Computed values

| crystal | space group | system | method | remark | result |
|---|---|---|---|---|---|
| gadolinium-doped wurtzite AlN (16.7% of cation sites) | - | (0001)-oriented film at -2% epitaxial strain, biaxial, one Al₄₀Gd₈N₄₈ special quasirandom structure, uniform switching through the hexagonal layered (h-BN-type) phase | r²SCAN+rVV10 | - | switched charge density along c divided by two (P_s) 131.5 μC/cm2; average anion displacement relative to the cations 1.261 Å; Z* of an anion averaged over its travel -2.92 e |
| reaction 1/2 [RuF5]2(g) + 5 Al(CH3)3(g) → Ru(s) + 5 Al(CH3)2F(g) + 5 CH3(g) | - | - | rev-vdW-DF2 | this method missed its lab check, putting depositions too far uphill | reaction energy (electronic) -1.70 eV; Gibbs reaction energy at 200 °C, all gases at 1 bar each -5.33 eV; Gibbs reaction energy at 300 °C, all gases at 1 bar each -5.99 eV; Gibbs reaction energy at 400 °C, all gases at 1 bar each -6.65 eV |
| an isolated pair of neutral Y and Sn atoms | - | lowest electronic state found, relative to the separate atoms | scalar-relativistic ωB97M-V | not checked against measurements | interaction energy at a separation of 0.7 Å 979.6 eV; interaction energy at a separation of 0.8 Å 587.3 eV; interaction energy at a separation of 0.9 Å 363.0 eV; interaction energy at a separation of 1 Å 234.0 eV; interaction energy at a separation of 1.1 Å 155.9 eV; interaction energy at a separation of 1.2 Å 105.9 eV |
| Al(CH3CH(CH2)CH3)Cp adsorbed on Al/Ir-terminated IrAl(110) | - | - | rev-vdW-DF2 | - | closest Al(ads)–Ir(surf) contact 2.54 Å; shortest Al(adsorbate)–Al(surface) bond length 2.57 Å; closest C(ads)–Ir(surf) contact 2.22 Å; closest C(ads)–Al(surf) contact 2.26 Å; maximum Al–C bond distance in the adsorbate 2.23 Å; maximum C-C bond length within the adsorbate 1.54 Å |
| SiC (silicon carbide) | P6₃mc | (6,2) 2SSF on (0001), 4H structure, Zhdanov numbers read going to the Si-terminated face, 10×10²⁰ conduction electrons per cubic centimetre | PBEsol on r²SCAN geometries | not checked against measurements | planar fault energy -172 mJ/m² |
| aqueous Ge-O scission with HF₂⁻ as the etching species (Ge(OH)₂F-OGe(OH)₃ cluster for GeO₂) | - | plus 3 explicit H2O, etchant conc. 1 M, proceeding associatively | PBE0-D3(BJ)/SMD//B3LYP-D4 | this method missed its lab check | activation free energy at 25 °C (largest rise from the reactants or any earlier minimum) 39.1 kJ mol⁻¹; log10 of the Eyring rate constant per bond (s⁻¹) at 25 °C and 1 M etchant 5.9 |
| amorphous SiO2 with 4.1 OH per nm² | - | reaction O-H* + RuO4 → O-RuO3(OH)* at a full inhibitor layer of (dimethylamino)trimethylsilane (bound by SiMe3(NMe2) + H* → SiC3H9* + C2H7N; 2.8 per nm²), less one molecule per cell,, 1.45 nm² cell, gas at 10 Pa | transition-state theory on r²SCAN+rVV10 | not checked against measurements; one patch of a glass that a learned potential made; the slab has a lower form; with estimated vibrations | log10 of the first-order pre-exponential factor for reaction of the adsorbed species in s⁻¹ at 250 °C 11.2; log10[k(250 °C)/s⁻¹] for the adsorbed precursor state reacting -1.5 |
| gaseous Ti(tBu)Cl3 | - | name: (tert-butyl)trichlorotitanium | ωB97M-V without VV10//ωB97X-D3(BJ) | - | dipole moment 3.00 D |
| wurtzite GaN alloyed with Mg and Ge at 25% and 25% of the cation sites, respectively | - | cell and ions relaxed to zero stress, single Ga₂₄Mg₁₂Ge₁₂N₄₈ SQS cell | DFT-LDA | not checked against measurements | open-circuit longitudinal sound velocity along the c axis 7.98 km s⁻¹ |
| hydroxylated rutile SnO2(110), with 4.7 terminal OH and 4.7 bridging OH per nm² | - | inhibitor layer of butanethiol (bound by BuSH + OH* → C4H9S* + H2O), 1.29 nm² cell | r²SCAN+rVV10 | this method missed its lab check on layers' densities and losses; this layer may not form | saturation density of molecules, until sites are exhausted or further molecules bind over 0.5 eV more weakly than the first 3.1 molecules per nm² |
| ordered Ga₀.₁₂₅Al₀.₈₇₅N | Cm | Ta at an interstitial site (Taᵢ), alloy with ordered site occupancies | hybrid DFT (HSE06) | a lower state may be missing; spin-orbit coupling matters here, and is left out; less sure for a partly filled d or f shell; a charge may not be stable; the host's gap may be too narrow; the guest may have taken a host atom's site; this method missed its lab check | trap level E_t − E_v (4+/3+) 1.50 eV; trap depth E_c − E_t (4+/3+) 3.73 eV |
| amorphous carbon-doped silicon oxide (SiCOH) with a methyl/Si molar ratio of one third (represented by Si₃₀C₁₀O₅₅H₃₀) | - | reaction Si-O + H2O → Si-OH + H-O of one molecule with one Si-O bond, for one representative 1.62 Å Si–O bond, attacked Si coordinated by 4 O, leaving O by 2 Si, Si–O–Si angle 132° | rev-vdW-DF2 on r²SCAN+rVV10 geometries | barely checked against measurements; the glass is a bond-switching model; probably about 0.2 eV too low, to judge by coupled cluster on molecules | energy of the transition state with respect to the separated reactants (free molecule and glass) 1.46 eV; activation energy E_a from the lowest-energy pre-reaction state at the bond 1.88 eV |
| polar o-phase HfO₂ with Si replacing 6.25% of the cations plane by plane, in adjacent cation planes normal to its b axis | - | stress-free Hf₃₀Si₂O₆₄ supercell, uniform polarization switching through the Pbcm phase, oxygen passing through the cation planes | HSE06 on r²SCAN+rVV10 geometries | not checked against measurements | ferroelectric switching barrier 213.1 meV per formula unit |
| clean Ge(001)-2×1 | - | reaction Ga (second layer) + Ge (top layer) → Ga (top layer) + Ge (second layer) (direct exchange between the top two layers; the two bonded atoms swap places directly, with no adatom or vacancy to help), 2.56 nm² cell | transition-state theory on HSE06-D3(BJ)//r²SCAN+rVV10 | not checked against measurements; its electronic state is in doubt | log10 k (k in s⁻¹) at 300 °C 2.9; log10 k (k in s⁻¹) at 400 °C 4.5; log10 k (k in s⁻¹) at 500 °C 5.7 |
| gaseous WCp(CO)2(NO) | - | name: dicarbonyl(cyclopentadienyl)(nitrosyl)tungsten | ωB97M-V//ωB97X-D3(BJ) | not checked against measurements | vertical ionization energy 7.68 eV; adiabatic ionisation potential (AIP) 7.45 eV; vertical electron affinity EA_v 0.17 eV; EA_ad 0.74 eV; anion vertical detachment energy 1.46 eV |
| AlCl₃ on Si(100)-(2×1) with each dimer atom capped by a single H | - | not dissociated, surface concentration 0.85E14 cm-2 | RPA+rSE@PBEsol//r²SCAN+rVV10 | not checked against measurements; counts from the monomer, though the vapour can be largely dimers | adsorption energy E_ads (negative = exothermic) -0.77 eV |
| perovskite-phase SrZrO₃ with Ca occupying 4 of the Sr sites in 8 formula units | - | single SQS realization in space group Pm, no external stress, a ≤ b ≤ c in the pseudocubic frame | PBEsol on r²SCAN+rVV10 geometries | this method missed its lab check | electronic dielectric constant along a 4.64; high-frequency dielectric constant along b 4.68; high-frequency dielectric constant along c 4.72 |
| alpha-AlF3 | R-3c | interstitial Cr | DD-RSH-CAM | a lower state may be missing; less sure for a partly filled d or f shell; the host's gap may be too wide; the guest may have taken a host atom's site; this method missed its lab check | trap level E_t − E_v (3+/2+) 5.17 eV; trap depth E_c − E_t (3+/2+) 10.34 eV; trap level E_t − E_v (1+/1-) 13.00 eV; trap depth E_c − E_t (1+/1-) 2.52 eV; trap level E_t − E_v (1-/2-) 14.30 eV; trap depth E_c − E_t (1-/2-) 1.22 eV |
| missing O atom near the interface of amorphous HfO₂ with amorphous Al₂O₃ | - | a-HfO₂ side, 3.0 Å from interface 2, site with 2 Hf nearest neighbors | hybrid DFT (HSE06) | one site in one model; a lower structure may be missing; this method missed its lab check | effective correlation energy U (negative for negative-U behavior), charge state +1 0.40 eV |
| transition state of the gas-phase protolysis Ni(CH2CHCH2)Cp + HCl → NiCpCl + CH3CHCH2 | - | triplet channel | ωB97X-D3(BJ) | - | imaginary frequency ν‡ (absolute value) 70 1/cm; Hirshfeld charge of the first reactant fragment 0.04 e; net spin population on the first reactant fragment 1.98 |
| Au (gold) | Fm-3m | unsupported (100) film with a thickness of 1.86 nm, made, thickness of 9 atomic planes | RPBE on rescaled r²SCAN geometries | - | g(E_F), electronic density of states per atom at the Fermi level 0.299 states/(eV atom) |
| vacancy-compensated La-doped Pca2₁ ZrO₂, La on 6.25% of cation sites and vacancies on 1.56% of O sites | - | cell and ions relaxed to zero stress, single Zr₃₀La₂O₆₃ SQS cell | DFT (PBEsol) | - | mean static k value at fixed strain 27.5; ε_11^S (static, a = long axis) 23.5; static dielectric tensor component ε_22 at constant strain 29.2; ε_33^S (static, polar axis c) 29.9 |
| the aqueous cleavage of the Ge-Si bond of Ge(SiH3)(OH)2-SiH3 (a cluster model of SiGe) by two HF | - | 3 further explicit waters, etchant at 1 mol/L, its parts already together, direct path with no adduct | PBE0-D3(BJ)/SMD//B3LYP-D4 | this method missed its lab check; ωB97M-V's barriers for Ge and SiGe are far above those from measured etch rates | activation free energy at 25 °C (largest rise from the reactants or any earlier minimum) 148.6 kJ mol⁻¹; log10 of the Eyring rate constant per bond (s⁻¹) at 25 °C and 1 M preassociated etchant -13.2 |
| XeF₂/fluorinated m-ZrO₂(-111) (18.0 F nm⁻²) | - | not dissociated, surface concentration 0.75E14 cm-2 | RPBE-D3//r²SCAN+rVV10 | not checked against measurements; the surface is metastable, as it has a lower form; a bond of the surface opens | adsorption energy E_ads (negative = exothermic) -0.51 eV |
| elementary step CH₂CH(CH)O* + * → CH₂CH(C)O* + H* on Mo(321) | - | - | harmonic transition-state theory on optB88-vdW//rev-vdW-DF2 | the same calculation in rev-vdW-DF2 missed its lab check on barriers | log10(k_f/s⁻¹) at 200 °C 10.5; log10(k_f/s⁻¹) at 300 °C 11.0; log10(k_f/s⁻¹) at 400 °C 11.4; log10(k_rev/s⁻¹) at 300 °C, per site at unit coverages 3.9 |
| aqueous conversion of [Cu(C2H7NO)(H2O)2]⁺ (T-shaped, singlet, ligand bound by 1 amine N, protonated at alcohol O) to [Cu(C2H7NO)(H2O)3]⁺ (seesaw, singlet, ligand bound by 1 amine N, protonated at alcohol O) | - | balanced by liquid water; ligand, in any protonation state: ethanolamine | PBE0-D3(BJ)/SMD//B3LYP-D4 with no outer waters | not checked against measurements | standard Gibbs energy difference (products − reactants) at 25 °C 13.1 kJ mol⁻¹ |
| amorphous InGaZnO4 | - | O atom (neighbours Ga at 1.79 Å (which has 4 O), Zn at 1.93 Å (4 O), Zn at 1.94 Å (4 O)), defect-free, quenched sample 8, 1 eV broadening, energy scale calibrated to ZnO's measured peak | r²SCAN with a full core hole | not checked against measurements; a learned potential made the glass | σ_peak (O K-edge absorption, 1st of 2 peaks) 1.02 Mb; O K-edge XAS intensity at the top of peak 2 of 2 (as a cross section) 0.38 Mb |
| the aqueous cleavage of the Si-N bond of SiF-NH at a corner of the cage Si4(NH)6, whose other corners bear H (a cluster model of silicon nitride) by H3PO4 | - | 3 further explicit waters, etchant at 1 mol/L, an alternative to the lowest path found, associative path | ωB97M-V/C-PCM//B3LYP-D4 | this method missed its lab check; ωB97M-V's Si-N barriers are far below those from measured etch rates | activation free energy at 25 °C (largest rise from the reactants or any earlier minimum) 37.2 kJ mol⁻¹ |
| bare Ru(0001) versus amorphous SiO2 with 4.1 OH per nm² | - | initial uptake of (1-ethyl-1,4-cyclohexadiene)(ethylbenzene)ruthenium after the inhibitor acetylacetone (enol) (100 Pa; a full layer wherever it stays), precursor at 10 Pa | transition-state theory on r²SCAN+rVV10 (no better than guessing on published processes) | this method missed its lab check on sticking probabilities; first steps on ideal surfaces, not a film's selectivity; one patch of a glass that a learned potential made; the limits are for a further step that takes 1 s or no time; the reference surface relaxed to a lower form; the slab has a lower form; this approach missed its lab check on selectivity; uptake on Ru(0001) is rough; uptake on SiO2 is rough | lower bound on the orders of magnitude by which uptake is faster on Ru(0001) than on SiO₂ at 150 °C -23.7; lower bound on the orders of magnitude by which uptake is faster on Ru(0001) than on SiO₂ at 250 °C -19.8; lower bound on the orders of magnitude by which uptake is faster on Ru(0001) than on SiO₂ at 350 °C -16.5; upper limit of log10 of the uptake rate on Ru(0001) over that on SiO₂ at 150 °C -19.4; upper limit of log10 of the uptake rate on Ru(0001) over that on SiO₂ at 250 °C -12.6; upper limit of log10 of the uptake rate on Ru(0001) over that on SiO₂ at 350 °C -8.9 |
| gaseous ZrEtCl2⁻ | - | singlet, rearranged, anion of: dichloro(ethyl)zirconium | ωB97X-D3(BJ) | a ground state's spin is unsure | E_ZPE 1.751 eV |
| the reaction CH2CHCH2* + O* → CH2CCH2* + OH* on Ir(111) | - | - | optB88-vdW//rev-vdW-DF2 | the same calculation in rev-vdW-DF2 missed its lab check | E_a relative to separately adsorbed reactants 1.49 eV |
| elementary step cyclo[CH(SiI)CHCHCHCH]* → cyclo[CH(Si)CHCHCHCH]* + I* on ScSi(010) (Sc/Si termination, lattice parameters c < a < b) | - | - | optB88-vdW//rev-vdW-DF2 | the same calculation in rev-vdW-DF2 missed its lab check; the path may rise further; a lower path, on which other bonds change too, may exist; the barrier may be far too high, as the path may not begin at the reactant's lowest pose; only an estimate, as no saddle converged | activation energy from the adsorbed reactant 0.79 eV |